DFT results

- Sr2BiCl [R-3m]: r2SCAN energy of formation -1.69 eV per atom
- In4Te3N [Pm-3m]: r2SCAN energy of formation 0.23 eV per atom